- VSbO4 in I41/a: DD-r2SCANH with spin-orbit coupling minimum direct energy gap less the fundamental gap with the dielectric-dependent hybrid DD-r²SCANH 0.20 eV
- ordered MgSe0.5S0.5 in P-4m2: DD-r2SCANH with spin-orbit coupling minimum direct energy gap less the fundamental gap with the dielectric-dependent hybrid DD-r²SCANH 0.00 eV